1. wurtzite GaN [P63mc], Cd on Ga's site next to Zn on Ga's site, charge 0, spin 1, about C1 symmetry, nucleus: Ga with 4 N at 1.90 to 1.95 Å, 3.36 Å from the atom with the most spin: r²SCAN on HSE06 geometries quadrupole coupling eQVzz/h of ⁶⁹Ga 13.4 MHz, net spin on the atom (in its Voronoi cell) -0.004 electrons